DFT results

| Crystal | Case | Theory | Remark | Quadrupole coupling C_Q of ¹⁷O [MHz] |
|---|---|---|---|---|
| a-InGaZnO₄ (cooling rate 270 K/ps) | O atom (bonded to 2 In and 1 Ga at 1.92 to 2.13 Å), no defects, quench #7 | LAK on r²SCAN geometries | such values missed their lab check; a learned potential made the glass | 5.36 |